Simulation summary

- Ag<sub>5</sub>In in Cmmm, No. 65: r2SCAN interband contribution to ε<sub>2</sub> at 0.5 eV 79, interband contribution to ε<sub>2</sub> at 0.75 eV 29, interband contribution to ε<sub>2</sub> at 1 eV 18, interband contribution to ε<sub>2</sub> at 1.25 eV 9.7, interband contribution to ε<sub>2</sub> at 1.5 eV 5.7, interband contribution to ε<sub>2</sub> at 2 eV 4.0
- AgAu6 in R-3: r2SCAN interband contribution to ε<sub>2</sub> at 3 eV 5.3, interband contribution to ε<sub>2</sub> at 5 eV 4.3
- BaMg5Ag2 in Immm: r2SCAN interband contribution to ε<sub>2</sub> at 3 eV 5.4, interband contribution to ε<sub>2</sub> at 5 eV 1.6
- Hf<sub>3</sub>ZrSb<sub>2</sub>P<sub>2</sub> in P3m1, No. 156: r2SCAN interband contribution to ε<sub>2</sub> at 3 eV 17, interband contribution to ε<sub>2</sub> at 5 eV 9.0